First-principles data

orthorhombic neodymium manganese germanide (NdMn$_{6}$Ge$_{6}$) (space group Amm2), (011) facet, slab: large by learned potential, on a structure that it relaxed and DFT didn't => N adsorption energy from a machine-learned potential (geometry optimized with that potential, not DFT) -1.18 eV, O adsorption energy from a machine-learned potential (geometry optimized with that potential, not DFT) -1.16 eV, E$_{ads}$(N) − E$_{ads}$(O) from an MLIP (MLIP-relaxed structure, no DFT relaxation) -0.017 eV
monoclinic molybdenum nickel phosphide (Mo$_{2}$NiP) (space group C2/m), (001) facet, slab: large by learned potential, on a structure that it relaxed and DFT didn't => N adsorption energy from a machine-learned potential (geometry optimized with that potential, not DFT) -1.77 eV, O adsorption energy from a machine-learned potential (geometry optimized with that potential, not DFT) -1.76 eV, E$_{ads}$(N) − E$_{ads}$(O) from an MLIP (MLIP-relaxed structure, no DFT relaxation) -0.01 eV